Simulation summary

[Ta(O2)2(OH)3]²⁻(aq), pentagonal bipyramidal, singlet, ligand bound by 4 O; ligand, in any protonation state: peroxide / B3LYP-D4/C-PCM with 12 explicit outer waters / ⟨r(Ta–O_lig)⟩: 2.024 Å / d_avg(Ta–OH): 2.035 Å / total number of HBs donated to the outer solvating waters: 2 / number of H-bonds accepted from outer-shell waters: 9
aqueous [Ta(NO2)(OH)4(H2O)], octahedral, singlet, ligand bound by 1 O; ligand, in any protonation state: nitrite / B3LYP-D4/C-PCM with 12 explicit outer waters / ⟨r(Ta–O_lig)⟩: 2.248 Å / d_avg(Ta–OH): 1.923 Å / average tantalum–water bond length: 2.224 Å / total number of HBs donated to the outer solvating waters: 6 / number of H-bonds accepted from outer-shell waters: 4